crystal	symmetry	case	functional	remark	result	measured
tetragonal IrO₂ (110)/SiO₂ (001) (P4₁2₁2) interface	-	-	r2SCAN+rVV10	-	dipole-induced potential shift at the interface -0.47 eV	-
tetragonal Gd₂BiO₂ (001)/orthorhombic Bi₂SiO₅ (100) interface	-	-	r2SCAN+rVV10 with HSE06 band edges	this method failed a lab check: a barrier's change between two metals on one substrate; 4f levels left out	φBn 0.75 eV	-
CdK₂O₂	Pbcn	Cl-on-O substitution (Cl_O), optimal growth conditions for forming the defect	r2SCAN with HSE06 band edges	-	ΔHf (EF = E_VBM + Eg/2) 0.70 eV	-
rutile GeO₂	P4₂/mnm	Sb-on-Ge substitution (Sb_Ge), optimal growth conditions for forming the defect	r2SCAN with HSE06 band edges	further charges may be stable	ΔHf (EF = E_VBM + Eg/2) -0.05 eV	-
AuGe₄La₂Ni₃	P4̄m2	-	DFT-r2SCAN	-	principal component of the electric field gradient at the gold site -4.37 ×10²¹ V/m²; gold electric field gradient (EFG) asymmetry parameter 0.00	-
IrNbZr₂	P4/mmm	-	DFT-r2SCAN	-	principal component of the electric field gradient at the iridium site 27.5 ×10²¹ V/m²; iridium electric field gradient (EFG) asymmetry parameter 0.00; size of the Ir NMR quadrupolar coupling CQ 543 MHz; position of the highest-frequency peak in the iridium NQR spectrum 271 MHz	-
SeZn	R3m	-	r2SCAN + SOC	-	thermopower S (undoped, T = 900 K) -753 uV/K	-
InNbO₄	C2/m	Ti-on-Nb substitution (Ti_Nb), optimal growth conditions for forming the defect	r2SCAN with HSE06 band edges	further charges may be stable	formation energy at the VBM for charge state 0 2.11 eV; formation energy at the VBM for charge state -1 3.27 eV	-
Ge₄IrRh₃Sr₂	P4̄m2	-	DFT-r2SCAN	-	principal component of the electric field gradient at the iridium site 3.77 ×10²¹ V/m²; iridium electric field gradient (EFG) asymmetry parameter 0.00	-
Au₂LaPt₃	P6/mmm	-	DFT-r2SCAN	-	principal component of the electric field gradient at the platinum site -22.2 ×10²¹ V/m²; platinum electric field gradient (EFG) asymmetry parameter 0.86	-
AuPd₂Sc₂	C2/c	Au-197 Moessbauer spectrometry	DFT-r2SCAN	-	quadrupole splitting ΔEQ of Au 1.61 mm/s; principal component of the electric field gradient at the gold site 14.7 ×10²¹ V/m²; gold electric field gradient (EFG) asymmetry parameter 0.44	-
GeO₈Ti₃	C222	F-on-O substitution (F_O), 8l Wyckoff site, x = 0.25, y = 0.46, z = 0.75, chemical potential limit most favouring the defect	r2SCAN with HSE06 band edges	further charges may be stable	formation energy at the VBM for charge state 0 0.60 eV	-
Ca2MnO4	Cmce	-	DFT-r2SCAN	-	antiferromagnetic ordering temperature 74 K; mean-field transition temperature TMF 171 K; Curie-Weiss temperature θCW -204 K; bandwidth of the spin-wave dispersion 32 meV; largest spin-wave velocity 13 km s⁻¹; lowest magnon propagation speed 0.70 km s⁻¹	Ca2MnO4 (K2NiF4 type): Néel temperature 114 K
AuBaGaPdSn	P4/nmm	-	DFT-r2SCAN	-	size of the Au NMR quadrupolar coupling CQ 52.3 MHz; position of the highest-frequency peak in the gold NQR spectrum 26.1 MHz	-
La2W2O9	P-1	interstitial W	r2SCAN with HSE06 band edges	-	(5+/6+) defect level above the top of the valence band 2.16 eV; (5+/6+) defect level below the bottom of the conduction band 2.33 eV; (2+/3+) defect level above the top of the valence band 3.13 eV; (2+/3+) defect level below the bottom of the conduction band 1.36 eV; (+/2+) defect level above the top of the valence band 3.65 eV; (+/2+) defect level below the bottom of the conduction band 0.84 eV	-
CoOs(NH₃)₆(SCN)₆	P1̄	-	r2SCAN+rVV10	-	size of the Os NMR quadrupolar coupling CQ 543 MHz; position of the highest-frequency peak in the osmium NQR spectrum 293 MHz	-
Ba8PdPtAg2	P2/m	-	DFT-r2SCAN	-	Ranganathan–Ostoja-Starzewski anisotropy index 0.51	-
Hg2GeSiAs4	I-4	electrons	HSE06 + SOC	-	thermopower S with 1e+18 carriers/cm³ at 600 K -117 uV/K; thermopower S with 1e+19 carriers/cm³ at 600 K -60 uV/K	-
beta-InSe	P63/mmc	-	HSE06 + SOC	-	undoped c-axis Seebeck coefficient at 600 K -49 uV/K; undoped c-axis Seebeck coefficient at 900 K -37 uV/K	-
IrSi₂Y₂	C2/m	-	DFT-r2SCAN	-	principal component of the electric field gradient at the iridium site 13.3 ×10²¹ V/m²; iridium electric field gradient (EFG) asymmetry parameter 0.82; size of the Ir NMR quadrupolar coupling CQ 263 MHz; position of the highest-frequency peak in the iridium NQR spectrum 146 MHz	-
Cr₄PtW	F4̄3m	-	DFT-r2SCAN	-	ΔE (lowest non-altermagnetic order minus lowest altermagnetic order) 1.8 meV per magnetic atom	-
Au₂Ba₃In₃	Cmcm	-	DFT-r2SCAN	-	principal component of the electric field gradient at the gold site 23.9 ×10²¹ V/m²; gold electric field gradient (EFG) asymmetry parameter 0.50; size of the Au NMR quadrupolar coupling CQ 316 MHz; position of the highest-frequency peak in the gold NQR spectrum 164 MHz	-
Ir₄MgZn₂Zr	P4/mmm	-	DFT-r2SCAN	-	principal component of the electric field gradient at the iridium site -2.45 ×10²¹ V/m²; iridium electric field gradient (EFG) asymmetry parameter 0.00; size of the Ir NMR quadrupolar coupling CQ 48.4 MHz; position of the highest-frequency peak in the iridium NQR spectrum 24.2 MHz	-
AlPd₅Pt₂	Pbam	-	DFT-r2SCAN	-	principal component of the electric field gradient at the platinum site 2.40 ×10²¹ V/m²; platinum electric field gradient (EFG) asymmetry parameter 0.05	-
Ga₂GeSe	I4̄2d	-	DFT-r2SCAN	-	one-dimensional rms displacement of Ga atoms at 0 K 0.046 Å; one-dimensional rms displacement of Ge atoms at 0 K 0.042 Å; one-dimensional rms displacement of Se atoms at 0 K 0.042 Å	-
Cu₂SnTe₃	Imm2	-	r2SCAN+rVV10	-	one-dimensional rms displacement of Cu atoms at 298 K 0.132 Å; one-dimensional rms displacement of Sn atoms at 298 K 0.113 Å; one-dimensional rms displacement of Te atoms at 298 K 0.111 Å	-
Ca2Zr3O8	C2/m	Al on Zr's site, site 2a at 0 0 0	r2SCAN with HSE06 band edges	-	Huang–Rhys factor S (lower bound, electron capture, q = 0) 23.1	-
AlGa₂Zr₅	I4/mcm	-	DFT-r2SCAN	-	magnetic Curie temperature 243 K; mean-field transition temperature TMF 403 K; Curie-Weiss temperature θCW 403 K	-
Ca2Hf7O16	R-3	interstitial O, in the growth that favours it most	r2SCAN with HSE06 band edges	-	formation energy at the VBM for charge state +2 0.92 eV; formation energy at the VBM for charge state +1 1.30 eV	-
Al₄Ba₂IrPd	Amm2	-	DFT-r2SCAN	-	principal component of the electric field gradient at the iridium site 28.4 ×10²¹ V/m²; iridium electric field gradient (EFG) asymmetry parameter 0.15; size of the Ir NMR quadrupolar coupling CQ 560 MHz; position of the highest-frequency peak in the iridium NQR spectrum 281 MHz	-
SZn	P3m1	n-type conduction	r2SCAN + SOC	-	thermopower S with 1e+18 carriers/cm³ at 900 K -429 uV/K; thermopower S with 1e+19 carriers/cm³ at 900 K -237 uV/K; thermopower S with 1e+20 carriers/cm³ at 900 K -90 uV/K	-
LaC2IO6	C2/c	at 300 K	DFT-r2SCAN	-	median MFP of heat-carrying phonons 18 nm; median phonon scattering time for heat-carrying modes 6.4 ps	-